DFT results

Within HISS, near-interfacial O_i defect in an a-HfO2/a-InGaZn4O7 stack (d = 1.0 Å from interface 2 into a-InGaZn4O7, bonding: 2 O (q = +2), 2 Hf + 1 Zn (q = -2)) (remark: one site in one model; a metastable level in HSE06; the glass itself may hold the carrier; the defect moves or rebonds away from this site; the same calculation in HSE06 missed its lab check) is found to have a Fermi level above the amorphous InGaZn4O7 VBM at which charge states +1 and 0 have equal formation energy of 0.95 eV.